DFT results

Calculations on the gas-phase reaction AlMe3(PH3) → AlMe3 + PH3 with a collision-limit estimate on r²SCAN-D4//PBE0-D3(BJ) (remark: not checked against measurements; at the collision or kT/h limit) yield an upper-limit estimate of log10(k$_{∞}$ / s⁻¹) at T = 300 °C of 13.1.

Calculations on the gas-phase reaction AsH2(NEtMe) → AsH2 + NEtMe with a collision-limit estimate on PBE0-D3(BJ) (remark: not checked against measurements) yield an upper-limit estimate of log10(k$_{∞}$ / s⁻¹) at T = 200 °C of -4.3, an upper-limit estimate of log10(k$_{∞}$ / s⁻¹) at T = 300 °C of -0.3 and an upper-limit estimate of log10(k$_{∞}$ / s⁻¹) at T = 400 °C of 2.5.

Calculations on the gas-phase reaction SnCl(OH)3 → Sn(OH)3 + Cl with a collision-limit estimate on r²SCAN-D4//PBE0-D3(BJ) (remark: not checked against measurements) yield an upper-limit estimate of log10(k$_{∞}$ / s⁻¹) at T = 200 °C of -22.8, an upper-limit estimate of log10(k$_{∞}$ / s⁻¹) at T = 300 °C of -16.0 and an upper-limit estimate of log10(k$_{∞}$ / s⁻¹) at T = 400 °C of -11.2.

Calculations on the gas-phase reaction AlMe2(NHiPr) → AlMe2 + NHiPr with a collision-limit estimate on ωB97M-V//PBE0-D3(BJ) (remark: not checked against measurements) yield an upper-limit estimate of log10(k$_{∞}$ / s⁻¹) at T = 200 °C of -28.6, an upper-limit estimate of log10(k$_{∞}$ / s⁻¹) at T = 300 °C of -20.1 and an upper-limit estimate of log10(k$_{∞}$ / s⁻¹) at T = 400 °C of -14.2.

With a collision-limit estimate on CCSD(T)//PBE0-D3(BJ), we obtain for the gas-phase reaction Sc(SH)3 → Sc(SH)2 + SH (remark: not checked against measurements) an upper-limit estimate of log10(k$_{∞}$ / s⁻¹) at T = 200 °C of -24.6, an upper-limit estimate of log10(k$_{∞}$ / s⁻¹) at T = 300 °C of -17.2 and an upper-limit estimate of log10(k$_{∞}$ / s⁻¹) at T = 400 °C of -12.0.

With a collision-limit estimate on CCSD(T)//PBE0-D3(BJ), we obtain for the gas-phase reaction Si(NCO)4 → Si(NCO)3 + NCO (remark: not checked against measurements) an upper-limit estimate of log10(k$_{∞}$ / s⁻¹) at T = 200 °C of -37.9, an upper-limit estimate of log10(k$_{∞}$ / s⁻¹) at T = 300 °C of -27.9 and an upper-limit estimate of log10(k$_{∞}$ / s⁻¹) at T = 400 °C of -20.9.

With a collision-limit estimate on ωB97M-V//PBE0-D3(BJ), we obtain for the gas-phase reaction Ga(NMe2)(OiPr)2 → Ga(NMe2)(OiPr) + OiPr (remark: not checked against measurements) an upper-limit estimate of log10(k$_{∞}$ / s⁻¹) at T = 200 °C of -21.3, an upper-limit estimate of log10(k$_{∞}$ / s⁻¹) at T = 300 °C of -14.1 and an upper-limit estimate of log10(k$_{∞}$ / s⁻¹) at T = 400 °C of -9.0.

Calculations on the gas-phase reaction SiF3(OH) → SiF3 + OH with a collision-limit estimate on r²SCAN-D4//PBE0-D3(BJ) (remark: not checked against measurements) yield an upper-limit estimate of log10(k$_{∞}$ / s⁻¹) at T = 200 °C of -43.5, an upper-limit estimate of log10(k$_{∞}$ / s⁻¹) at T = 300 °C of -32.8 and an upper-limit estimate of log10(k$_{∞}$ / s⁻¹) at T = 400 °C of -25.3.

With a collision-limit estimate on ωB97M-V//PBE0-D3(BJ), we obtain for the gas-phase reaction COF2 → CF2 + O (remark: not checked against measurements) an upper-limit estimate of log10(k$_{∞}$ / s⁻¹) at T = 200 °C of -54.9, an upper-limit estimate of log10(k$_{∞}$ / s⁻¹) at T = 300 °C of -42.3 and an upper-limit estimate of log10(k$_{∞}$ / s⁻¹) at T = 400 °C of -33.4.

With a collision-limit estimate on ωB97M(2)//PBE0-D3(BJ), we obtain for the gas-phase reaction Sb(SiH3)3 → Sb(SiH3)2 + SiH3 (remark: not checked against measurements) an upper-limit estimate of log10(k$_{∞}$ / s⁻¹) at T = 200 °C of -9.5, an upper-limit estimate of log10(k$_{∞}$ / s⁻¹) at T = 300 °C of -4.6 and an upper-limit estimate of log10(k$_{∞}$ / s⁻¹) at T = 400 °C of -1.1.

Calculations on the gas-phase reaction ZnCl2(PMe3) → ZnCl2 + PMe3 with a collision-limit estimate on r²SCAN-D4//PBE0-D3(BJ) (remark: not checked against measurements) yield an upper-limit estimate of log10(k$_{∞}$ / s⁻¹) at T = 200 °C of 4.6, an upper-limit estimate of log10(k$_{∞}$ / s⁻¹) at T = 300 °C of 6.7 and an upper-limit estimate of log10(k$_{∞}$ / s⁻¹) at T = 400 °C of 8.2.

With a collision-limit estimate on r²SCAN-D4//PBE0-D3(BJ), we obtain for the gas-phase reaction GaH3(py) → GaH3 + pyridine (py: pyridine) (remark: not checked against measurements) an upper-limit estimate of log10(k$_{∞}$ / s⁻¹) at T = 200 °C of 5.7, an upper-limit estimate of log10(k$_{∞}$ / s⁻¹) at T = 300 °C of 7.6 and an upper-limit estimate of log10(k$_{∞}$ / s⁻¹) at T = 400 °C of 9.0.